DFT results

crystal	space group	functional	ΔE_f [eV per atom]
TiMnIrGe	F-43m, no. 216	DFT-PBEsol	-0.57